Simulation summary

[BEEF-vdW] Sc4Au3Ge (R-3m), neutral Au vacancy (next to 3 Au, 3 Ge and 8 Sc), 32-atom cell, from the pure elements (remark: doubtful: it includes the strain energy of another functional's geometry): E_form = 1.61 eV
[rev-vdW-DF2] Ga2AlP2As (Pmm2), neutral oxygen interstitial defect, 24-atom cell, from the pure elements (remark: doubtful: it includes the strain energy of another functional's geometry): E_form = -1.47 eV
[SevenNet-0+D3(BJ) (machine-learned potential)] Hf2TiSnS8 (P3m1), neutral tin-on-hafnium antisite defect (site 2 of 2), 36-atom cell, from the pure elements: E_form = 3.49 eV
[WC] Cd4Hg2Se5Te (Cm), neutral tellurium-on-selenium antisite defect (site 5 of 5), 36-atom cell, from the pure elements (remark: doubtful: it includes the strain energy of another functional's geometry): E_form = 0.42 eV
[DFT-r2SCAN] Ti4CuSi4 (C2/m), neutral native titanium interstitial, 27-atom cell, from the pure elements: E_form = 2.87 eV
[DFT-r2SCAN] YRhPtSi2 (I-4m2), neutral Si-on-Rh antisite, 25-atom cell, from the pure elements: E_form = 2.32 eV
[WC] Hf2Zr3MoN6 (P31m), neutral Hf vacancy, 36-atom cell, from the pure elements (remark: doubtful: it includes the strain energy of another functional's geometry): E_form = 5.07 eV
[r2SCAN+D3(BJ)] Cu6BiO8 (Fm-3m), neutral native copper interstitial, 30-atom cell, from the pure elements: E_form = 1.92 eV